DFT results

L12 Fe3Pt in Pm-3m, +4.5% uniaxial strain along [110] | v2-sregTM | computed band gap 0.00 eV
Cs2SiF6 in Fm-3m, -1% biaxial strain in the (111) plane | BLYP | computed smallest direct gap 7.093 eV
W5Mn3 in I4/mmm, on the lattice of Fe5Mn3 | DFT-PBEsol | elastic constant C33 1056 GPa | elastic constant C44 258.7 GPa | Poisson's ratio (Hill average) 0.368 | longitudinal speed of sound in a polycrystal 7.222 km/s | transverse speed of sound in a polycrystal 3.300 km/s | elastic Debye temperature 502.7 K
Ba3CaTi4O10 in I4/mmm, on the lattice of Ba3EuTi4O10 | DFT-HSE06 (remark: doubtful: the cells may be in different spin or electronic states, so their differences needn't come from the stated change) | density of states within about 0.4 eV of the Fermi level 0.251 states/eV per atom
NbGeAs in P4/nmm | LDA (VWN) | density of states within about 0.2 eV of the Fermi level 0.328 states/eV per atom
PtNO2F6 in Cmmm, +1.6% uniaxial strain along [010], other dimensions held | DFT (LDA) | density of states within about 0.2 eV of the Fermi level 0.735 states/eV per atom | spin polarisation near the Fermi level -56.76 % | largest spin moment on one atom 0.421 μB
Ru3Al2Si in Cmmm | DFT-r2SCAN | lattice constant a 4.186 Å | lattice constant b 12.52 Å | lattice constant c 2.952 Å | density 8.273 g/cm³ | mean distance to the nearest neighbour 2.525 Å | shortest distance from Si to its first shell of neighbours 2.487 Å
Ti4GaSn in P-6m2, +1% biaxial strain in the (0001) plane | AM05 | computed band gap 0.00 eV